Calculated properties

| crystal | symmetry | case | theory | remark | surface energy σ [J/m2] |
|---|---|---|---|---|---|
| CaZnGe(10-10) slab | P-62m, No. 189 | 17.9 Å thick film | BEEF-vdW | doubtful: it includes the strain energy of another functional's geometry | 0.95 |
| Rh2NiZn3(10-10) slab | P-3m1, No. 164 | 3.6 Å thick film | r2SCAN+rVV10 | - | 2.34 |
| Ta8Pt(100) slab | I4/mmm, No. 139 | 4.8 Å thick film | r2SCAN | - | 3.27 |
| Zn2SeTe(010) slab | Cm, No. 8 | 10.4 Å thick film | r2SCAN | - | 0.34 |
| NbMo3(110) slab | Fm-3m, No. 225 | 4.5 Å thick film | HSE06 | doubtful: it includes the strain energy of another functional's geometry | 3.01 |
| Cu2Zn3(100) slab | Fdd2, No. 43 | 8.7 Å thick film | PBEsol | - | 1.14 |
| EuSnF7(001) slab | P2_1, No. 4 | 8.1 Å thick film | PBEsol+SOC | - | 0.50 |
| Ta5Sb4(001) slab | I4/m, No. 87 | 5.3 Å thick film | HISS | doubtful: it includes the strain energy of another functional's geometry | 1.71 |
| SrPt2Zn4(001) slab | P4_2/mnm, No. 136 | 10.3 Å thick film | HISS | doubtful: it includes the strain energy of another functional's geometry | 1.18 |
| Hf5Ru4Co(101) slab | P4/mmm, No. 123 | 9.4 Å thick film | r2SCAN | - | 2.77 |
| HfZrBi | Pnma | (100) surface, 11.2 Å film | r2SCAN+SOC | doubtful: it includes the strain energy of another functional's geometry | 1.72 |
| CoPdP(100) slab | P4/nmm, No. 129 | 7.1 Å thick film | r2SCAN+rVV10 | - | 2.09 |